Computed values

[DFT-r2SCAN] ordered In0.25Ga1.75O3 in P-1, no. 2, (01-1) surface, top layer 4 Ga, then O: displacement of surface gallium atoms away from the middle of the slab = -0.64 Å
[DFT-r2SCAN] tetragonal CaTiO3 in I4/mcm, (100) surface, ending in O over CaTiO: isotropic surface stress f (tensile positive) = 0.5 N/m